Simulation summary

Tm5Ir19P12 (#189) by r2SCAN (remark: 4f moments left out) => net magnetic moment μ 0.00 Bohr magnetons per atom
Cd3Ga2Te6 (#5) by r2SCAN => formation enthalpy -0.49 eV/atom